crystal & system & method & remark & bond distance R(C–H) [Å] & bond distance R(C–N) [Å] & height h above the top non-H atom of the adsorbate-free slab [Å] \\
\hline
low-cristobalite SiO₂ (101) facet terminated by single silanols at 4.9/nm² & C atom (in C10H23MoN3; bonded to 3 H and N) of the adsorbed product of the step O-Mo(NtBu)2(NMe2)* + O → O-Mo(NtBu)2(NMeCH2)* + OH (earlier: Mo(NtBu)2(NMe2)2 binds at O-H and loses NMe2 as HNMe2), adsorbed at a surface density of 0.61 × 10¹⁴ per cm² & r2SCAN+rVV10 & the product may have lower forms & 1.09 & 1.47 & 2.6 \\